[DFT (PBEsol)] Pt2Co5Cu (Cmmm): formation energy from the elements = 0.0 eV per atom
[DFT (r2SCAN)] MgGa2HfO6 (R3): formation energy from the elements = -2.8 eV per atom
[DFT (r2SCAN)] SnAl₂GaPtSc₃Ge (Ima2): formation energy from the elements = -0.8 eV per atom
[rMS-RPBEl] WSb₄ (C2/c): formation energy from the elements = 0.3 eV per atom